Computed values

2H-tungsten(IV) selenide in P63/mmc, Mn at the W position by r2SCAN+rVV10 with HSE06 band edges (remark: this method missed its lab check on levels) → zero phonon line (hole capture at charge -1) 0.91 eV, relaxation energy (hole capture at charge -1) 0.04 eV, emission width at 300 K (hole capture at charge -1) 0.11 eV
bixbyite diindium trioxide, Pd interstitial by hybrid DFT (HSE06) (remark: a lower state may be missing; this method missed its lab check on levels) → zero phonon line (electron capture at charge +3) 1.75 eV, relaxation energy (electron capture at charge +3) 1.23 eV, mean phonon energy (electron capture at charge +3) 60 meV, lower bound on the Huang Rhys factor (electron capture at charge +3) 20.4, classical barrier to nonradiative capture (electron capture at charge +3) 0.06 eV
cubic strontium titanium trioxide in Pm-3m, Cr at the Ti position by hybrid DFT (HSE06) (remark: this method missed its lab check on levels) → zero phonon line (electron capture at charge 0) 2.15 eV, relaxation energy (electron capture at charge 0) 1.04 eV, mean phonon energy (electron capture at charge 0) 87 meV, lower bound on the Huang Rhys factor (electron capture at charge 0) 11.9, classical barrier to nonradiative capture (electron capture at charge 0) 0.29 eV, emission peak if radiative (electron capture at charge 0) 1.11 eV
ferroelectric orthorhombic zirconium(IV) oxide, Ru interstitial by DD-RSH-CAM (remark: a lower state may be missing; this method missed its lab check on levels) → zero phonon line (electron capture at charge +3) 4.01 eV, relaxation energy (electron capture at charge +3) 0.93 eV, mean phonon energy (electron capture at charge +3) 75 meV, lower bound on the Huang Rhys factor (electron capture at charge +3) 12.4, classical barrier to nonradiative capture (electron capture at charge +3) 2.57 eV, emission peak if radiative (electron capture at charge +3) 3.09 eV
ScAl7N8 in Cm, P at the Al position, an ordered alloy, on the 2a site with 4 N neighbours at a mean 1.91 Å by hybrid DFT (HSE06) (remark: a charge may not be stable) → zero phonon line (hole capture at charge -1) 4.41 eV, relaxation energy (hole capture at charge -1) 1.54 eV, mean phonon energy (hole capture at charge -1) 52 meV, lower bound on the Huang Rhys factor (hole capture at charge -1) 29.5, classical barrier to nonradiative capture (hole capture at charge -1) 1.34 eV, emission peak if radiative (hole capture at charge -1) 2.87 eV
HfZrO4 in Cmmm, Al on Zr's site by r2SCAN with HSE06 band edges + a polaron self-interaction correction (remark: this method missed its lab check on levels) → zero phonon line (electron capture at charge 0) 4.31 eV, relaxation energy (electron capture at charge 0) 1.38 eV, mean phonon energy (electron capture at charge 0) 51 meV, lower bound on the Huang Rhys factor (electron capture at charge 0) 26.8, classical barrier to nonradiative capture (electron capture at charge 0) 1.56 eV, emission width at 300 K (electron capture at charge 0) 0.72 eV
normal spinel magnesium aluminium oxide, C at the Al position by DD-RSH-CAM (remark: this method missed its lab check on levels) → zero phonon line (hole capture at charge 0) 5.91 eV, relaxation energy (hole capture at charge 0) 2.55 eV, mean phonon energy (hole capture at charge 0) 98 meV, lower bound on the Huang Rhys factor (hole capture at charge 0) 26.0, classical barrier to nonradiative capture (hole capture at charge 0) 1.11 eV, emission peak if radiative (hole capture at charge 0) 3.36 eV
α-trisilicon tetranitride, Rh at the Si position, on the 6c site with 4 N neighbours at a mean 1.74 Å by r2SCAN with HSE06 band edges → zero phonon line (electron capture at charge 0) 3.25 eV, relaxation energy (electron capture at charge 0) 0.69 eV, mean phonon energy (electron capture at charge 0) 99 meV, lower bound on the Huang Rhys factor (electron capture at charge 0) 6.9, classical barrier to nonradiative capture (electron capture at charge 0) 2.39 eV, emission width at 300 K (electron capture at charge 0) 0.63 eV
HfO2 in P42/nmc, interstitial Mo by DD-RSH-CAM (remark: a lower state may be missing; this method missed its lab check on levels) → zero phonon line (electron capture at charge +3) 3.85 eV, relaxation energy (electron capture at charge +3) 1.08 eV, mean phonon energy (electron capture at charge +3) 63 meV, lower bound on the Huang Rhys factor (electron capture at charge +3) 17.2, classical barrier to nonradiative capture (electron capture at charge +3) 1.78 eV, emission peak if radiative (electron capture at charge +3) 2.77 eV
4H-carborundum, Y at the Si position, on the 2a site with 4 C neighbours at a mean 1.88 Å by DD-RSH-CAM (remark: this method missed its lab check on levels) → zero phonon line (electron capture at charge 0) 2.37 eV, relaxation energy (electron capture at charge 0) 0.48 eV, mean phonon energy (electron capture at charge 0) 75 meV, lower bound on the Huang Rhys factor (electron capture at charge 0) 6.4, classical barrier to nonradiative capture (electron capture at charge 0) 1.84 eV, emission peak if radiative (electron capture at charge 0) 1.89 eV
InAl7N8 in Cm, As at the N position, an ordered alloy, on the 2a site with 4 Al neighbours at a mean 1.94 Å by DD-RSH-CAM → zero phonon line (electron capture at charge +1) 3.64 eV, relaxation energy (electron capture at charge +1) 0.79 eV, mean phonon energy (electron capture at charge +1) 63 meV, lower bound on the Huang Rhys factor (electron capture at charge +1) 12.5, classical barrier to nonradiative capture (electron capture at charge +1) 2.59 eV, emission peak if radiative (electron capture at charge +1) 2.85 eV
hexagonal boron nitride, Ta interstitial by hybrid DFT (HSE06) (remark: a lower state may be missing; this method missed its lab check on levels) → zero phonon line (hole capture at charge 0) 2.99 eV, relaxation energy (hole capture at charge 0) 0.50 eV, mean phonon energy (hole capture at charge 0) 112 meV, lower bound on the Huang Rhys factor (hole capture at charge 0) 4.5, classical barrier to nonradiative capture (hole capture at charge 0) 3.10 eV, emission peak if radiative (hole capture at charge 0) 2.49 eV
sinoite (disilicon dinitride oxide), Hf at the Si position by DD-RSH-CAM → zero phonon line (electron capture at charge +1) 7.19 eV, relaxation energy (electron capture at charge +1) 1.31 eV, mean phonon energy (electron capture at charge +1) 94 meV, lower bound on the Huang Rhys factor (electron capture at charge +1) 13.9, classical barrier to nonradiative capture (electron capture at charge +1) 6.60 eV, emission peak if radiative (electron capture at charge +1) 5.88 eV
B-Ta2O5 in C2/c, Y on Ta's site by DD-RSH-CAM → zero phonon line (electron capture at charge -1) 3.57 eV, relaxation energy (electron capture at charge -1) 1.82 eV, mean phonon energy (electron capture at charge -1) 52 meV, lower bound on the Huang Rhys factor (electron capture at charge -1) 35.1, classical barrier to nonradiative capture (electron capture at charge -1) 0.42 eV, emission peak if radiative (electron capture at charge -1) 1.75 eV
ferroelectric lithium metaniobate, Zn at the Li position by DD-RSH-CAM (remark: this method missed its lab check on levels) → zero phonon line (hole capture at charge 0) 5.27 eV, relaxation energy (hole capture at charge 0) 0.99 eV, mean phonon energy (hole capture at charge 0) 92 meV, lower bound on the Huang Rhys factor (hole capture at charge 0) 10.8, classical barrier to nonradiative capture (hole capture at charge 0) 4.59 eV, emission peak if radiative (hole capture at charge 0) 4.27 eV
rhombohedral YOF in R-3m, interstitial Cu by hybrid DFT (HSE06) (remark: a lower state may be missing; this method missed its lab check on levels) → zero phonon line (electron capture at charge +2) 4.93 eV, relaxation energy (electron capture at charge +2) 1.27 eV, mean phonon energy (electron capture at charge +2) 58 meV, lower bound on the Huang Rhys factor (electron capture at charge +2) 21.9, classical barrier to nonradiative capture (electron capture at charge +2) 2.62 eV, emission peak if radiative (electron capture at charge +2) 3.65 eV